Calculated properties

| compound | symmetry | functional | remark | highest zone-center phonon frequency [cm⁻¹] |
|---|---|---|---|---|
| monoclinic ordered InAs0.2Sb0.8 | Cm, #8 | MACE-MPA-0+D3(BJ) (machine-learned potential) | without LO-TO splitting | 207 |
| monoclinic Mo10Ta | C2/m, #12 | PET-MAD-S 1.6 (machine-learned potential) | without LO-TO splitting | 219 |
| rhombohedral Cd3MgSTe3 | R3m, #160 | PET-OMat-S (machine-learned potential) | without LO-TO splitting | 271 |
| orthorhombic AlGa2Sr | Pnma, #62 | PET-MAD-S 1.6 (machine-learned potential) | without LO-TO splitting | 288 |
| orthorhombic HgCu2GeS2Te2 | Fmm2, #42 | r2SCAN meta-GGA | without LO-TO splitting | 315 |
| orthorhombic BiLaTe | Pnma, #62 | PET-OMAD-S (machine-learned potential) | without LO-TO splitting | 131 |
| monoclinic Ag2SiSe3 | P21/c, #14 | DFT (PBEsol) | without LO-TO splitting | 446 |
| Y2NBi | P4/nmm | DFT (PBEsol) | without LO-TO splitting | 504 |